{"compound": "MgZnO₂ (Pmc21) with Mo replacing 6.25% of the Zn atoms, i.e. 1.3×10²¹ Mo atoms per cm³", "system": "ordered alloy, periodic array of neutral dopants, at the undoped r2SCAN lattice, site symmetry 1, no spin-orbit coupling", "method": "TASK on r2SCAN geometries", "remark": "not checked against measurements; another form is close in energy, and other methods may prefer it", "computed mean energy of the fourth-lowest majority-spin impurity band in the gap (above the valence band edge) [eV]": 3.21, "computed bottom of the fourth-lowest majority-spin impurity band in the gap (above the valence band edge) [eV]": 3.17, "computed top of the fourth-lowest majority-spin impurity band in the gap (above the valence band edge) [eV]": 3.22, "filling of the fourth-lowest majority-spin impurity band in the gap [%]": 100, "share on Mo of the fourth-lowest majority-spin impurity band in the gap [%]": 72, "share on Mo's neighbors of the fourth-lowest majority-spin impurity band in the gap [%]": 21}